Computed values

| crystal | symmetry | theory | result |
|---|---|---|---|
| Rb6I2Cl3 | #12 | r²SCAN+rVV10 | closest Rb–Cl contact distance 3.30 Å; closest Rb–I contact distance 3.59 Å |
| La4SnSbO | Cmcm | r²SCAN+rVV10 | closest La–O contact distance 2.38 Å; closest La–Sn contact distance 3.29 Å; closest La–Sb contact distance 3.39 Å |
| Cu2MgSi2 | #139 | DFT-r2SCAN | minimum Si–Si interatomic distance 2.29 Å; closest Cu–Si contact distance 2.36 Å; closest Mg–Si contact distance 2.95 Å |
| Sc5HfC4 | C2/m | DFT-r2SCAN | closest Sc–C contact distance 2.24 Å; closest Hf–C contact distance 2.35 Å |
| Zn2Ag2SrBa | #164 | DFT-r2SCAN | closest Ag–Zn contact distance 2.69 Å; closest Sr–Ag contact distance 3.37 Å; closest Ba–Zn contact distance 3.57 Å |
| ScSeCl | #131 | r²SCAN+rVV10 | closest Sc–Cl contact distance 2.50 Å; closest Sc–Se contact distance 2.68 Å |
| AgPrBaSe2S | #63 | r²SCAN+rVV10 | closest Ag–S contact distance 2.59 Å; closest Ag–Se contact distance 2.63 Å; closest Pr–S contact distance 2.88 Å; closest Ba–S contact distance 3.15 Å |
| CdTl2K2F6 | #12 | DFT-r2SCAN | closest Cd–F contact distance 2.24 Å; closest K–F contact distance 2.61 Å; closest Tl–F contact distance 2.65 Å |
| Zn6Cu3La2 | #189 | DFT-r2SCAN | closest Cu–Zn contact distance 2.50 Å; closest La–Cu contact distance 3.12 Å |
| PuBa2K3O6 | #12 | DFT-r2SCAN | closest Pu–O contact distance 2.17 Å; closest Ba–O contact distance 2.68 Å; closest K–O contact distance 2.71 Å |
| Sn8FeCa4 | #25 | DFT-r2SCAN | closest Fe–Sn contact distance 2.51 Å; minimum Sn–Sn interatomic distance 2.96 Å; closest Ca–Sn contact distance 3.25 Å |
| Ni14WNb | #123 | DFT-r2SCAN | minimum Ni–Ni interatomic distance 2.46 Å; closest W–Ni contact distance 2.52 Å; closest Nb–Ni contact distance 2.53 Å |
| Ru5Al4Ge | P4/mmm | DFT-r2SCAN | closest Ru–Al contact distance 2.56 Å; closest Ru–Ge contact distance 2.56 Å |
| Ti4Mo2In3C3 | C2/c | DFT-r2SCAN | closest Mo–C contact distance 2.07 Å; closest Ti–C contact distance 2.11 Å; closest Ti–In contact distance 2.97 Å |
| RaCN2 | #166 | DFT-r2SCAN | closest C–N contact distance 1.23 Å; closest Ra–N contact distance 2.90 Å |
| UYPb2O8 | #65 | DFT-r2SCAN | closest U–O contact distance 2.06 Å; closest Pb–O contact distance 2.19 Å; closest Y–O contact distance 2.23 Å |
| CeThPt6 | P4/mmm | DFT-r2SCAN | closest Ce–Pt contact distance 2.95 Å; minimum Pt–Pt interatomic distance 2.95 Å; closest Th–Pt contact distance 2.96 Å |
| Mn2TiS4 | Imma | DFT-r2SCAN | closest Mn–S contact distance 2.36 Å; closest Ti–S contact distance 2.44 Å |
| Sr2WN3 | P-1 | DFT-r2SCAN | closest W–N contact distance 1.82 Å; closest Sr–N contact distance 2.55 Å |
| (NH3)2·H2O | #14 | r²SCAN+rVV10 | closest H–O contact distance 1.00 Å; closest N–H contact distance 1.02 Å |
| Sn2ZnSe4 | #5 | r²SCAN+rVV10 | closest Zn–Se contact distance 2.44 Å; closest Sn–Se contact distance 2.54 Å |
| Sn2PtBaSi | #107 | DFT-r2SCAN | closest Pt–Si contact distance 2.36 Å; closest Pt–Sn contact distance 2.73 Å; closest Ba–Si contact distance 3.49 Å |
| IrCo4Ta | #216 | DFT-r2SCAN | minimum Co–Co interatomic distance 2.35 Å; closest Co–Ir contact distance 2.76 Å; closest Ta–Co contact distance 2.76 Å |
| ZnCd3Rb2F12 | #166 | DFT-r2SCAN | closest Zn–F contact distance 1.93 Å; closest Cd–F contact distance 2.16 Å; closest Rb–F contact distance 3.06 Å |